DFT results

Fe impurity at the Σ5 (310)[001] symmetric tilt grain boundary in face-centered cubic Cu, solute at its minimum-energy site, area per solute 0.81 nm²
functional: DFT (r2SCAN)
smallest Fe-Cu spacing around the Fe solute: 2.59 Å
Fe solute charge from Bader analysis: 0.56 e
local magnetic moment of the Fe solute from Hirshfeld analysis: 3.15 μB
Fe solute Voronoi volume: 14.3 Å3